Calculated properties

With DFT-HSE06, we obtain for a neutral vacant oxygen site (VO) in orthorhombic InLaO3 [Pnma] (O-rich regime) a ΔE_f of 4.71 eV.
Calculations on CsPrF4 [R-3m] with r2SCAN+rVV10 yield an average volume per atom of 19.9 A^3/atom.
Calculations on ClF2In(100) [C222_1] with DFT-r2SCAN yield an ionisation energy I at the semilocal level of 9.66 eV and an electron affinity at the semilocal level of 6.47 eV.
With PBEsol, with faces that a learned potential relaxed and DFT didn't, we obtain for GeO6TiZr [P321] a nanoparticle formation energy ΔE_f at a size of 5 nm, using slab models relaxed only with a machine-learned interatomic potential of -2.639 eV per atom.
Calculations on NbCl4 [I4/mmm] with DFT-HSE06 yield a calculated band gap E_g of 1.41 eV.
With DFT-r2SCAN, we obtain for N3TiW(001) [Cmcm] a work function of 4.32 eV.
With DFT-r2SCAN, we obtain for PbZr2TiO8 [I-42m] a formation energy per atom of -2.88 eV per atom.
With r2SCAN+rVV10, we obtain for B1 InN a formation energy per atom of -0.02 eV per atom. In experiments on InN (P63mc), the formation enthalpy is -4.8 kcal/mol (298 K).